Computed values

Compound; Symmetry; Theory; Elastic Debye temperature [K]
monoclinic PbNb2O6; No. 12; HSE06 hybrid DFT; 371.9
rhombohedral Mg2SiGeO6; No. 146; PET-OMAD-S (machine-learned potential); 779.5
orthorhombic Cr3ReFe2Al2; No. 69; DFT (PBEsol); 548.9
monoclinic ZrTiV10; No. 12; PET-OMat-S (machine-learned potential); 234.4